Simulation summary

According to rev-vdW-DF2, the reaction H2* → 2 H* on Ru(10-15) precovered with 11.8 O per nm² (1.35 nm² cell) (remark: not checked against measurements; the search may have missed a lower arrangement of the layer) has a reaction energy at infinite separation of the adsorbed species of 0.09 eV.

At the LAK on r2SCAN geometries level, an In atom (bonded to 5 O at 2.03 to 2.30 Å) in amorphous InGaZnO_x (In/Ga/Zn molar ratio 1/1/2) (defect-free, quenched sample 2) (remark: such values missed their lab check, which had only other elements; a learned potential made the glass) shows a quadrupole coupling constant C_Q of ¹¹⁵In of -217 MHz.